Computed values

Compound; Space group; Functional; Remark; Result
Sr2CaBN3; P4/mmm, #123; r2SCAN + SOC; -; "σa/τ (undoped, 900 K) 0.0039 ×10¹⁸ per Ω m s; σcc/τ at zero doping and T = 900 K 0.0048 ×10¹⁸ per Ω m s"
Ag2MgSnSe4; I-42m, #121; r2SCAN + SOC; The undoped crystal's own electrons and holes change the coefficient by 10 μV/K or more up to 10¹⁸ per cm³ at 600 K and up to 10¹⁹ at 900 K, and the second set's often at heavier doping and lower temperature too. Those values, of which some even have their sign reversed, hang on the gap, and on giving electrons and holes the same relaxation time. r2SCAN usually makes a gap too narrow. HSE06 gives these bands a gap of 0.97 eV; "σa/τ (undoped, 300 K) 0.00030 ×10¹⁸ per Ω m s; σa/τ (undoped, 600 K) 0.063 ×10¹⁸ per Ω m s; σa/τ (undoped, 900 K) 0.48 ×10¹⁸ per Ω m s; σcc/τ at zero doping and T = 300 K 0.00022 ×10¹⁸ per Ω m s; σcc/τ at zero doping and T = 600 K 0.048 ×10¹⁸ per Ω m s; σcc/τ at zero doping and T = 900 K 0.37 ×10¹⁸ per Ω m s"
CaWON2; P1; r2SCAN + SOC; The undoped crystal's own electrons and holes change the coefficient by 10 μV/K or more up to 10¹⁸ per cm³ at 900 K, and the second set's often at heavier doping and lower temperature too. Those values hang on the gap, and on giving electrons and holes the same relaxation time. r2SCAN usually makes a gap too narrow. HSE06 gives these bands a gap of 1.62 eV; "electrical conductivity per relaxation time σ/τ of the undoped material at 600 K 0.00035 ×10¹⁸ per Ω m s; electrical conductivity per relaxation time σ/τ of the undoped material at 900 K 0.018 ×10¹⁸ per Ω m s"
Cd2Si2AsP3; C2, #5; r2SCAN + SOC; -; "intrinsic electrical conductivity in the most conductive direction divided by the relaxation time at 900 K 0.00048 ×10¹⁸ per Ω m s; second-largest eigenvalue of the σ/τ tensor at zero doping and 900 K 0.00046 ×10¹⁸ per Ω m s; σ3/τ (undoped, 900 K) 0.00037 ×10¹⁸ per Ω m s"